Computed values

DFT-PBEsol gives Nb8TaAl3Mo4 [Pm-3m, cubic] (remark: doubtful) a formation energy referenced to the Fm-3m phases of Nb2AlMo and Nb2TaMo of -25.77 meV per atom.